Computed values

substrate-free ZrO<sub>2</sub> film with a thickness of 6 cation layers, cut parallel to the (100) plane of the polar Pca21 crystal, polar axis c, 1×2 cell, bare, doped with 1 Ti for Zr per 51 Å² cell, dopants in the outermost cation layer by one-shot HSE06 on r²SCAN+rVV10 orbitals and geometries (remark: the same calculation in r2SCAN+rVV10 missed its lab check; includes the doped film's leaving its phase with the dopants in the middle) → Ti segregation energy relative to the film centre (negative if favourable) -0.093 eV per Ti
freestanding Hf<sub>0.5</sub>Zr<sub>0.5</sub>O<sub>2</sub> membrane with (101) faces and 6 cation layers, derived from the tetragonal P42/nmc polymorph, indexed on a 3.6 × 3.6 × 5.2 Å cell, Hf and Zr in alternate planes, bare, doped with 1 Ti for Hf per 45 Å² cell, dopants in the outermost cation layer by r²SCAN+rVV10 (remark: this method missed its lab check; the doped film is only metastable) → Ti segregation energy relative to the film centre (negative if favourable) 0.014 eV per Ti